NH2/H-terminated AlN(10-10) surface, with one NH2 atop every topmost Al and one H atop every topmost N, recoil ejection of NH from the surface, NH with 3 N-Al bonds to the surface given a translational kick straight out along the normal, its N starting 2.61 Å under the highest atom, in a 0.93 nm² cell at 0 K by r²SCAN → mean length of its N-Al bonds to the surface (before the kick) 1.89 Å, N-H bond length within the group (before the kick) 1.03 Å, total Bader charge of the group (before the kick) -1.62 e, Bader charge of the kicked N (before the kick) -2.08 e, mean Bader charge of the Al bonded to it (before the kick) 2.40 e